DFT results

PET-MAD-S 1.6 (machine-learned potential) gives Rb2SCl4IBr in I4mm, No. 107 a VRH shear modulus G of 7.51 GPa, a polycrystalline Young's modulus (Hill) of 18.98 GPa, a Voigt-Reuss-Hill Poisson ratio ν_VRH of 0.263, a longitudinal sound speed in the polycrystalline material of 2.653 km s⁻¹, a transverse wave speed cT in a polycrystalline solid of 1.504 km s⁻¹ and a Debye temperature ΘD from the average sound velocity of 159.1 K. DFT-PBEsol gives Al3NPAs in P3m1, No. 156 a VRH shear modulus G of 38.25 GPa, a polycrystalline Young's modulus (Hill) of 101.0 GPa, a second-order elastic constant C11 of 135.3 GPa, a second-order elastic constant C12 of 69.38 GPa, a second-order elastic constant C13 of 57.36 GPa and a second-order elastic constant C33 of 210.8 GPa. MACE-MPA-0 (machine-learned potential) predicts that MgCd2Zn3S6 in P3m1 has a VRH shear modulus G of 21.22 GPa, a polycrystalline Young's modulus (Hill) of 56.80 GPa, a second-order elastic constant C11 of 93.00 GPa, a second-order elastic constant C12 of 41.05 GPa, a second-order elastic constant C13 of 37.02 GPa and a second-order elastic constant C33 of 111.5 GPa. DFT-PBEsol gives PbNa2K2O4 in C2/m, No. 12 a VRH shear modulus G of 25.79 GPa, a polycrystalline Young's modulus (Hill) of 65.08 GPa, a Voigt-Reuss-Hill Poisson ratio ν_VRH of 0.262, a longitudinal sound speed in the polycrystalline material of 4.298 km s⁻¹ and a transverse wave speed cT in a polycrystalline solid of 2.442 km s⁻¹. MACE-MPA-0 (machine-learned potential) predicts that Hf3VN4 in P-6m2 has a VRH shear modulus G of 133.9 GPa, a polycrystalline Young's modulus (Hill) of 338.7 GPa, a second-order elastic constant C11 of 433.9 GPa, a second-order elastic constant C12 of 142.3 GPa, a second-order elastic constant C13 of 130.4 GPa and a second-order elastic constant C33 of 487.1 GPa. PET-OMAD-S (machine-learned potential) gives BiLi3S4 in I-42m, No. 121 a VRH shear modulus G of 14.18 GPa, a polycrystalline Young's modulus (Hill) of 36.83 GPa, a second-order elastic constant C11 of 42.92 GPa, a second-order elastic constant C12 of 25.54 GPa, a second-order elastic constant C13 of 24.14 GPa and a second-order elastic constant C33 of 41.64 GPa. MACE-MPA-0 (machine-learned potential) predicts that RuLa2Ba in R3m, No. 160 has a VRH shear modulus G of 8.22 GPa, a polycrystalline Young's modulus (Hill) of 21.79 GPa, a second-order elastic constant C11 of 40.19 GPa, a second-order elastic constant C12 of 20.66 GPa, a second-order elastic constant C13 of 12.63 GPa and a second-order elastic constant C33 of 24.85 GPa. MACE-MPA-0 (machine-learned potential) gives FeW5 in P4/mmm, No. 123 a VRH shear modulus G of 117.7 GPa, a polycrystalline Young's modulus (Hill) of 314.8 GPa, a second-order elastic constant C11 of 495.9 GPa, a second-order elastic constant C12 of 260.9 GPa, a second-order elastic constant C13 of 234.4 GPa and a second-order elastic constant C33 of 462.0 GPa.